Calculated properties

Within PBEsol ΔSCF on r²SCAN geometries, the complex formed by Sc at the Mg position and a missing O atom in MgO (space group #225) (charge +1, atom: Sc with 5 O at 2.10 Å, part of the defect) (remark: such values missed their lab check, which had only other elements) is found to have a Sc 2p core-level shift with respect to Sc_Mg in the +1 charge state of -0.64 eV. Mn on Ga's site next to interstitial F in wurtzite GaN (space group P63mc) (charge -1, spin 2, about Cs symmetry, nucleus: Ga with 4 N at 1.89 to 1.96 Å, 3.23 Å from the atom with the most spin, mean of 2 alike) was studied in r²SCAN on HSE06 geometries (remark: the isotropic part lacks core polarization; in a test radical the isotropic part was over 25% off the all-electron value), where its A_iso(⁶⁹Ga) equals 10.7 MHz and its Ga-69 dipolar hyperfine constant A_dip (A∥ = A_iso + 2A_dip) equals 0.74 MHz. The reaction Al* + F* + H(Me2amd)(g) → Al(Me2amd)* + HF(g) (Me2amd = N,N'-dimethylacetamidinate) at a top Al atom (originally bonded to 3 F and 3 O) on F-terminated α-Al2O3(0001) (10.2 F/nm²) (with surface reconstruction, 1.37 nm² surface cell) was studied in r²SCAN+rVV10 (remark: not checked against measurements; the surface has many rebuilt forms, and lower ones may exist), where its reaction energy for uptake of the ligand equals -1.53 eV. Within HSE06, Ta at the Al position in Al3GaP4 (space group #215) (atomically ordered alloy) is found to have a shortest Ta–P bond length, q = +2 of 2.40 Å, an off-center distance of the Ta dopant, charge state +2 of 0.01 Å, a shortest Ta–P bond length, q = +1 of 2.41 Å, an off-center distance of the Ta dopant, charge state +1 of 0.01 Å, a shortest Ta–P bond length, q = 0 of 2.43 Å and an off-center distance of the Ta dopant, charge state 0 of 0.00 Å. Within r2SCAN, an O atom (bonded to 2 In and 1 Ga; to 2 In and 2 Ga without the defect; 3.82 Å from the defect) at an O vacancy (charge +2; the missing O was bonded to 1 In, 2 Ga and 1 Zn; nearest metals Ga at 2.1 Å, Ga at 2.3 Å, In at 2.7 Å, Ga at 3.0 Å and Zn at 3.0 Å) in non-crystalline In–Ga–Zn oxide with [In]:[Ga]:[Zn] = 2:1:1 (remark: not checked against measurements; a learned potential made the glass; includes a lasting rearrangement of the glass; without the cell's charged background, about 0.2 eV higher per unit of positive charge; with the core hole its sign may differ) is found to have an initial-state O 1s core-level binding energy shift relative to the O average in the defect-free film of -0.07 eV and an initial-state ΔBE(O 1s) vs. the same atom without the defect of 0.03 eV. The band of the symmetric Mo-Si stretch of SiH bonded to four Mo (one mode per cell) at the reacting site after the step SiH3* → SiH2* + H* (earlier: SiH4 dissociates at its bond to H) on bare Mo(110) surface (in-plane cell area of 1.1 nm²) was studied in PBEsol (remark: the product may have lower forms), where its average length of the bonds undergoing the stretching vibration equals 2.592 Å. Within r2SCAN, the recoil ejection of H from the surface of AlN(10-10) with one OH on each top Al and one H on each top N (topmost H, bonded to 1 surface O atom, initial velocity along the outward normal, 0.93 nm² supercell, T = 0 K) is found to have a hydrogen–oxygen bond length to the surface before the kick of 0.97 Å, a net Bader charge of the kicked hydrogen atom prior to recoil of 0.69 e and a mean Bader charge on the bonded O neighbors before the kick of -1.51 e. Sn-O bond breaking by HF(aq) plus H3O⁺(aq) in SnO2 modeled as a Sn(OH)2F-OSn(OH)3 cluster (via initial addition of the incoming ligand to the metal, 1 M etchant as a preformed complex, 3 added explicit waters) was studied in ωB97M-V/C-PCM//B3LYP-D4 (remark: this method missed its lab check; includes the metal's uptake of water; the metal may hold too few waters; forms with a further bridge, which can be much lower, were left out), where its G(reactant complex) − G(separated reactants) at 25 °C equals -138.6 kJ mol⁻¹. Within HSE06, the complex formed by substitutional B and substitutional O in diamond (C) (charge state -2, total spin 1/2, approximate point group C1) is found to have a spin population summed over all B atoms of 0.00 electrons, a spin population summed over all C atoms of 0.88 electrons and a spin population summed over all O atoms of 0.12 electrons. Within transition-state theory with Eckart tunneling on CCSD(T)//ωB97X-D3(BJ), the vapor-phase exchange reaction of SiH(CH3)2(N(CH3)2) with BH3 producing SiH2(CH3)(N(CH3)2) and BH2CH3 (remark: not checked against measurements; the pair may be trapped as a complex) is found to have a decadic logarithm of the reaction rate constant in cm³ per molecule per second at 100 °C in the high-pressure limit of -20.9, a decadic logarithm of the reaction rate constant in cm³ per molecule per second at 200 °C in the high-pressure limit of -19.5, a decadic logarithm of the reaction rate constant in cm³ per molecule per second at 300 °C in the high-pressure limit of -18.6 and a decadic logarithm of the reaction rate constant in cm³ per molecule per second at 400 °C in the high-pressure limit of -17.9. One impact of a neutral 25 eV Ar atom on fluorinated monoclinic HfO2(-111), with 18.3 F per nm², after adding 3.1 HF per nm² (incident along the normal, aimed at a point 0.1 Å from the highest Hf atom, on a line that passes 0.82 Å from F 1.7 Å above the top and 0.10 Å from Hf at the top, slab at 0 K) was studied in r²SCAN molecular dynamics (remark: not checked against measurements; one trajectory, not a mean), where its polar exit angle θf of scattered Ar, measured from the normal equals 72 deg and its angle between the incident and final velocities of the scattered Ar equals 108 deg. Within LAK on r²SCAN geometries, an In atom (bonded to 5 O and 1 H; to 5 O without the defect; 2.02 Å from the defect) at interstitial H (charge -1; as H on metal; nearest metals Zn at 1.6 Å, In at 2.0 Å, Zn at 2.4 Å, Zn at 2.7 Å and Zn at 3.1 Å) in amorphous In-Zn oxide (In:Zn = 1:1) (remark: such values missed their lab check, which had only other elements; a learned potential made the glass; usually not the lowest form at this charge; includes a lasting rearrangement of the glass) is found to have a ¹¹⁵In C_Q of 241 MHz.